Cs2Ag2TiS4 (#132), antimony incorporated on the titanium sublattice, substitution level 1/4; r2SCAN; unit cell dimension a: 6.120 Å; c: 13.80 Å; average distance from the dopant site to its 4 nearest neighbors: 2.497 Å; ΔV_atom/V_atom: 2.083 %
LaRh6Ge4 (P-6m2), Si substituting for Ge (9-fold site), 12.5% Si; GAM; density of states within about 0.4 eV of the Fermi energy: 0.422 states/eV per atom
LaTaN2O (#42), sulfur incorporated on the nitrogen sublattice (4-fold site), substitution level 1/12; PET-OMAD-S (machine-learned potential); substitutional energy: -0.14 eV
IrPd3 (I4/mmm), (100) surface, 3.9 Å film; r2SCAN; avg. NN distance rNN: 2.585 Å; film thickness measured between the outermost atomic centers: 2.748 Å; separation of the closest pair of atoms: 2.580 Å
Mo3Rh (#223); optB88-vdW; calculated band gap: 0.00 eV
TaMnNiRh5 (Pmmm); MACE-MPA-0 (machine-learned potential); bulk modulus B0: 233 GPa
SiC (silicon carbide) (#156); LAK; threshold energy for strong absorption (10 per micrometer): 5.511 eV; spectral reflectance at 589 nm: 18.77 %; refractive index at a wavelength of 589 nm: 2.529; k at 589 nm: 0.000; refractive index at a wavelength of 193 nm: 3.767; k at 193 nm: 0.715 [expt.: SiC (moissanite, P63mc): refractive index 2.69 (single crystal)]
SrAu10Al2 (#2), palladium incorporated on the gold sublattice (next to 2 Al, 7 Au and 1 Sr), substitution level 1/20; MGGAC; density of states within about 0.4 eV of the Fermi energy: 0.256 states/eV per atom
Tl2Cu2HfSe4 (#12); HSE06; calculated largest gap near EF: 0.959 eV; calculated HOMO-LUMO energy gap ΔEHL: 0.959 eV
RhSbS3, Ir substituting for Rh in a sheet, 1 in 8; HSE06+SOC; calculated largest gap near EF: 1.106 eV; calculated HOMO-LUMO energy gap ΔEHL: 1.106 eV
(010)-oriented YGe2NbO6 surface (#38), 9.3 Å thin film; r2SCAN+D3(BJ)-ATM; surface energy γ: 0.73 J m⁻²
ordered MoGe0.5Si1.5 (#99); HSE06; density of states within about 0.2 eV of the Fermi energy: 0.049 states/eV per atom
ordered PtS0.75Se1.25, free-standing 2D crystal; HSE06; unit cell dimension a: 3.623 Å; lattice parameter b: 12.56 Å; thickness t measured between outermost atomic centres: 2.798 Å
MgFeNi2C (P4/mmm); HSE06; density of states within about 0.4 eV of the Fermi energy: 0.173 states/eV per atom; spin polarization around the Fermi energy: -12.86 %; maximum local spin moment: 2.772 μB
Nb8Pd (#139); WC; density of states within about 0.4 eV of the Fermi energy: 0.952 states/eV per atom
Au4Ag5InSn2 (P3m1), neutral Sn-on-In antisite, 48-atom cell, from the pure elements; HSE06 (remark: doubtful: it includes the strain energy of another functional's geometry); ΔEf: 0.28 eV
(100)-oriented PbFCl-type cerium oxychloride surface, 6.0 Å thin film; PBEsol+SOC; density of states within about 0.2 eV of the Fermi energy: 2.565 states/eV per atom; maximum local spin moment: 0.903 μB; largest single-atom μ_orb (magnitude): 1.171 μB
BiAsTe3 (#11); PBEsol+D3(BJ); calculated band gap: 0.40 eV
(100)-oriented CaCu2Zn2 surface (#139), 6.2 Å thin film; SevenNet-0 (machine-learned potential); surface energy γ: 0.77 J m⁻²
Ta3W3S6SbTe5 (#8), long dopant–dopant distance; r2SCAN+rVV10+SOC; density of states within about 0.4 eV of the Fermi energy: 0.447 states/eV per atom
Pb4CdS3Se2 (R3m), (11-20) surface, 6.2 Å film; LDA (remark: doubtful: it includes the strain energy of another functional's geometry); surface energy γ: 0.57 J m⁻²
Ga2S2Te (#109), selenium incorporated on the tellurium sublattice, substitution level 1/6; PBEsol+D3(BJ) (remark: doubtful: it includes the strain energy of another functional's geometry); substitutional energy: -0.32 eV
IrCu2Al4 (#65), silver incorporated on the copper sublattice, 12.5% Ag substitution; HSE06; density of states within about 0.4 eV of the Fermi energy: 0.180 states/eV per atom
(100)-oriented Ru3RhAl4 surface (#139), 10.5 Å thin film; PBEsol; work function: 4.83 eV